Calculations on C on O's site next to Si on Hf's site in HfZrO4 [Pc] (polar orthorhombic phase, Hf and Zr in alternate (001) planes, charge -1, spin 1/2, on the O site with 2 Hf and 2 Zr at a mean 2.19 Å, about C1 symmetry, nucleus: Zr with 6 O at 2.04 to 2.28 Å and 1 C at 2.33 Å, 2.33 Å from the atom with the most spin) with PBEsol on HSE06 geometries (remark: this charge is never the stable one; the isotropic part lacks core polarization) yield an axial ⁹¹Zr hyperfine coupling b (A∥ = a + 2b) of -6.78 MHz. Calculations on C on O's site next to Mg on Zr's site in monoclinic ZrO2 [P21/c] (charge +1, spin 1/2, on the O site with 3 Zr at a mean 2.09 Å, about C1 symmetry, nucleus: Zr with 7 O at 2.05 to 2.30 Å, 3.0 Å from the atom with the most spin) with DD-PBE0 on HSE06 geometries (remark: this charge is never the stable one; the isotropic part lacks core polarization) yield an axial ⁹¹Zr hyperfine coupling b (A∥ = a + 2b) of -3.33 MHz. Calculations on a substitutional yttrium impurity at the zirconium site in zirconium silicate [I4₁/amd, No. 141] (charge 0, spin 1/2, about C1 symmetry, nucleus: Zr with 8 O at 2.06 to 2.31 Å, 2.13 Å from the atom with the most spin) with DD-PBE0 on HSE06 geometries (remark: the defect's images may have set the spin's place; the isotropic part lacks core polarization) yield an axial ⁹¹Zr hyperfine coupling b (A∥ = a + 2b) of 0.54 MHz.